Simulation summary

1. tetragonal NbTiSc2Ge2 in P-4m2, no. 115: PET-OMAD-S (machine-learned potential) isotropic shear modulus μ (Hill approximation) 41.91 GPa, E_VRH 109.9 GPa, single-crystal elastic constant C11 121.2 GPa, single-crystal elastic constant C12 99.11 GPa, single-crystal elastic constant C13 59.65 GPa, single-crystal elastic constant C33 198.8 GPa
2. BaMgZnGa2 in F222: r²SCAN electronic density of states near the Fermi level (within about 0.4 eV) 0.423 states/eV per atom
3. orthorhombic LaCa3Se4 in Cmmm, no. 65: MACE-MPA-0 (machine-learned potential) (remark: without LO-TO splitting) ω_max(Γ) 184 cm^-1
4. trigonal Sn4Pd3Co in P-3m1, no. 164: MACE-MPA-0 (machine-learned potential) V/N 19.8 Å^3/atom